{"compound": "HCHO on CH2CHCH2-precovered Rh(111) (3.0 CH2CHCH2/nm²)", "system": "simulation cell of 1.01 nm² in the surface plane", "method": "r2SCAN+rVV10//rev-vdW-DF2", "remark": "the same calculation in rev-vdW-DF2 missed its lab check on clean surfaces; the slab's lower magnetic state isn't used", "adsorption energy E_ads (negative = bound) [eV]": -1.40, "change in E_ads with respect to the pristine surface (positive = less strongly bound) [eV]": 0.00}